Calculated properties

## CH₃CHC adsorbed on the Ru(101̄1) surface
rev-vdW-DF2 results
q_Bader(ads): -0.58 e
Δφ on adsorption at 0.93 nm² per adsorbate: -0.45 eV
highest unscaled harmonic adsorbate frequency ω_max: 2996 cm-1

## AlMe2Cl adsorbed on chlorinated monoclinic HfO2(-111), with 2.3 terminal Cl and 6.9 bridging Cl per nm², molecularly adsorbed at 0.76 per nm²
rev-vdW-DF2//r2SCAN+rVV10 results
remark: not checked against measurements
adsorption energy with respect to 1/2 (AlMe2Cl)2(g): -0.05 eV

## dehydrated amorphous SiO₂ with strained, exposed Si sites and 1.4 free OH/nm², C atom (in C6H15O3Si; bonded to 2 H, O and C; one of 3 alike) of reacted Si(OEt)4 (split into C6H15O3Si (on O) and C2H5O (on Si)), at a coverage of 0.69/nm²
r2SCAN ΔSCF on r2SCAN+rVV10 geometries results
remark: not checked against measurements; one small patch, and a learned potential made the glass; the surface is metastable, as it has a lower form; other products may be lower
core-level C 1s binding-energy shift (relative to C bonded to 2 H, O and C in gaseous Si(OEt)4): 0.34 eV
initial-state part of the C 1s shift (relative to C bonded to 2 H, O and C in gaseous Si(OEt)4): 0.97 eV
final-state (screening) part of the C 1s shift (relative to C bonded to 2 H, O and C in gaseous Si(OEt)4): -0.63 eV

## amorphous InGaZnO₄, 12 O atoms (those within 4 Å of the defect) at an O vacancy holding one H (charge +1; as H on metal; the missing O was bonded to 2 In and 1 Ga; nearest metals Ga at 1.8 Å, In at 2.2 Å, In at 3.0 Å, Ga at 3.7 Å and Ga at 3.7 Å)
r2SCAN results
remark: not checked against measurements; a learned potential made the glass; without the cell's charged background, about 0.2 eV higher per unit of positive charge
average initial-state O 1s core-level binding energy shift relative to the same atoms in the defect-free structure: 0.11 eV

## Si(100)-(2×1)-H phase with all dimers doubly occupied as H–Si–Si–H, band of the antisymmetric deformation of CH3 bonded to O (3 modes per cell) at the reacting site after the step Si-H* + Si(nPr)(OMe)3 → Si-Si(nPr)(OMe)2* + MeOH, 1.2 nm² supercell
rev-vdW-DF2 results
remark: the product may have lower forms
harmonic freq. (intensity-weighted avg.): 1438 cm-1